First-principles data

crystal	symmetry	theory	remark	formation energy [eV/atom]
Pb4SSe2Te	P4/mmm	DFT-LDA	doubtful: it includes the strain energy of another functional's geometry	-0.4